At the PBEsol level, NbNCl (space group Pmn21) shows a V/N of 20.5 Å3/atom.